Simulation summary

Formula  Space group  Case  Functional  Remark  Result
Zr₂HfSiO₈  P4̄m2  -  PBE  -  hole mass (harmonic mean over directions) 1.508 m_e
In₄GeO₈  C2/m  -  PBE  doubtful  hole mass (harmonic mean over directions) 4.895 m_e
AlIn₃N₄  P3m1  -  r2SCAN  -  hole mass (harmonic mean over directions) 0.241 m_e; shear modulus (Hill average) 64.47 GPa; Young's modulus (Hill average) 169.6 GPa; elastic constant C11 239.2 GPa; elastic constant C12 110.1 GPa
InLuO₃  R3̄c  -  PBEsol  -  hole mass (harmonic mean over directions) 0.701 m_e
InS  -  2D sheet  PBEsol+D3(BJ)  doubtful  hole mass (harmonic mean over directions) 3.491 m_e
BiSbSeTe₂  -  2D sheet, +3% uniaxial strain in its plane, at right angles to a shortest lattice vector  PW91  -  hole mass (harmonic mean over directions) 0.501 m_e
Zn₃Mg₂O₅  Cm  -  PBEsol  -  hole mass (harmonic mean over directions) 0.768 m_e
GaInBi₂O₆  P6̄m2  at 1.5 GPa  SCAN  -  hole mass (harmonic mean over directions) 1.314 m_e